DFT results

MgTe (space group F-43m) by r2SCAN+rVV10 => elongation of the equilibrium shape 1, flatness of the equilibrium shape 1, share of the equilibrium shape on its main form of face 99 %, mean surface energy of the equilibrium shape 0.47 J/m², formation energy of a 5 nm particle -0.899 eV per atom, sphericity of the equilibrium shape 0.91
strontium germanide SrGe2 (space group P-3m1) by r2SCAN+rVV10 => elongation of the equilibrium shape 1.13, flatness of the equilibrium shape 1, share of the equilibrium shape on its main form of face 34 %, mean surface energy of the equilibrium shape 0.77 J/m², formation energy of a 5 nm particle -0.441 eV per atom, sphericity of the equilibrium shape 0.94
bismuth gold telluride Bi4AuTe3 (space group R-3m) by r2SCAN+D4 => elongation of the equilibrium shape 1, flatness of the equilibrium shape 3.19, share of the equilibrium shape on its main form of face 56 %, mean surface energy of the equilibrium shape 0.24 J/m², formation energy of a 5 nm particle -0.072 eV per atom
Li21Pd16H21 (space group I4/mmm) by r²SCAN => elongation of the equilibrium shape 1, flatness of the equilibrium shape 2.17, share of the equilibrium shape on its main form of face 53 %, mean surface energy of the equilibrium shape 0.53 J/m², formation energy of a 5 nm particle -0.379 eV per atom, sphericity of the equilibrium shape 0.76
As1 S3 Sc4 (space group I4/mmm) by r2SCAN+rVV10 => elongation of the equilibrium shape 1, flatness of the equilibrium shape 1.01, mean surface energy of the equilibrium shape 0.81 J/m², formation energy of a 5 nm particle -1.889 eV per atom, sphericity of the equilibrium shape 0.81
titanium ruthenium oxide TiRu3O8 (space group Immm) by r²SCAN => elongation of the equilibrium shape 1.15, flatness of the equilibrium shape 1.21, share of the equilibrium shape on its main form of face 37 %, mean surface energy of the equilibrium shape 1.28 J/m², formation energy of a 5 nm particle -1.570 eV per atom, sphericity of the equilibrium shape 0.89
K2(HCO3)F·H2O (space group P21/m) by r2SCAN+rVV10 => elongation of the equilibrium shape 1.03, flatness of the equilibrium shape 1.41, share of the equilibrium shape on its main form of face 41 %, mean surface energy of the equilibrium shape 0.33 J/m², formation energy of a 5 nm particle -1.711 eV per atom, sphericity of the equilibrium shape 0.89
Ca6 Nb16 O32 Rb1 Tl1 (space group P1) by r²SCAN => elongation of the equilibrium shape 1.04, flatness of the equilibrium shape 4.5